Computed values

* Mn3S4 (space group P-1): r2SCAN Mn–S nearest-neighbor distance 2.34 angstrom
* Rb2PaSi3O9 (space group P63/m): r2SCAN Si–O nearest-neighbor distance 1.61 angstrom, Pa–O nearest-neighbor distance 2.27 angstrom, Rb–O nearest-neighbor distance 2.97 angstrom
* Rb3Ba2NpS6 (space group C2/m): r²SCAN+rVV10 Np–S nearest-neighbor distance 2.64 angstrom, Ba–S nearest-neighbor distance 3.13 angstrom, Rb–S nearest-neighbor distance 3.26 angstrom
* Ru2AlSb (space group Fm-3m): r2SCAN Ru–Al nearest-neighbor distance 2.68 angstrom, Ru–Sb nearest-neighbor distance 2.68 angstrom
* HgSc2Se4 (space group Fd-3m): r²SCAN+rVV10 Hg–Se nearest-neighbor distance 2.64 angstrom, Sc–Se nearest-neighbor distance 2.70 angstrom
* Cd2ClF3 (space group Cmcm): r2SCAN Cd–F nearest-neighbor distance 2.20 angstrom, Cd–Cl nearest-neighbor distance 2.52 angstrom
* Ca2LaAg2Ge2 (space group R-3m): r2SCAN Ag–Ge nearest-neighbor distance 2.66 angstrom, Ca–Ge nearest-neighbor distance 3.05 angstrom, La–Ag nearest-neighbor distance 3.37 angstrom
* Li3Rh2Zn (space group Fddd): r2SCAN dNN(Rh–Rh) 2.52 angstrom, dNN(Li–Li) 2.60 angstrom, Li–Rh nearest-neighbor distance 2.60 angstrom, Li–Zn nearest-neighbor distance 2.60 angstrom
* Sr2Ag3In4Ga (space group P-4m2): r2SCAN Ag–In nearest-neighbor distance 2.73 angstrom, In–Ga nearest-neighbor distance 2.78 angstrom, Sr–Ag nearest-neighbor distance 3.53 angstrom
* LaOSe (space group I4/mmm): r2SCAN La–O nearest-neighbor distance 2.42 angstrom, dNN(Se–Se) 3.00 angstrom
* NaRa2NpO6 (space group Fm-3m): r2SCAN Np–O nearest-neighbor distance 2.01 angstrom, Na–O nearest-neighbor distance 2.33 angstrom, Ra–O nearest-neighbor distance 3.07 angstrom
* P2Te3O11 (space group P21/c): r2SCAN P–O nearest-neighbor distance 1.52 angstrom, Te–O nearest-neighbor distance 1.84 angstrom